We ran HSE06 on CsPrTe2 (R-3m) (remark: 4f levels left out) and found that its calculated band gap is 1.91 eV.
When Ni₈Pt₁₉Ag₈Be (No. 164) is calculated with r2SCAN, the formation energy is -0.09 eV/atom.
We ran r2SCAN on CaSb (No. 189) and found that its density is 4.13 g/cm³, its energy above competing phases is -23 meV/atom, its cohesive energy is 3.41 eV/atom and its states at Fermi level is 0.19 per eV per atom.
When TiMo₃C₄ (No. 160) is calculated with r2SCAN, the bulk modulus is 335 GPa.
We ran r2SCAN on BaLa₄Si₃ (No. 140) and found that its volume is 29.5 Å³/atom.
When MoSeS (No. 187) is calculated with r2SCAN, the formation energy is -0.85 eV/atom.
When SnV₂I₆ (No. 162) is calculated with r2SCAN+rVV10, the shear modulus is 15 GPa and the Young's modulus is 40 GPa.
We ran r2SCAN+rVV10 on Na₃ErI₆ (No. 5) and found that its formation energy is -1.51 eV/atom.
We ran HSE06 on Y₇Ta₉O₃₃ (No. 8) and found that its calculated least direct gap is 4.84 eV, its density is 7.22 g/cm³ and its energy above competing phases is 47 meV/atom.
We ran PBEsol on NaSr₂Si₂PN₆ (No. 14) and found that its bulk modulus is 86 GPa.
When the (100) surface of Lu2Zn6Th2O6S7 (P-4m2) is calculated with r2SCAN, the surface energy is 0.76 J/m2.
When TlNbB₂O₆ (No. 33) is calculated with r2SCAN, the formation energy is -2.48 eV/atom.
We ran r2SCAN+rVV10 on ZnInAsTe (No. 9) and found that its binding energy of a hydrogen-like donor is 5.0 meV, its orbital radius of a hydrogen-like donor is 109.9 Å and its static permittivity that screens a point charge is 13.1.
We ran r2SCAN on Th₃P₄ (No. 220) and found that its formation energy is -1.63 eV/atom. Experimentally, it has a formation enthalpy of -273 kcal/mol (single crystal, 298 K).
We ran r2SCAN on Ti3WAl2Si6 (Cm) and found that its shear modulus is 114 GPa and its Young's modulus is 274 GPa.
When Ca₄SnAs₄ (No. 4) is calculated with r2SCAN, the net magnetic moment is 0.00 μB/atom.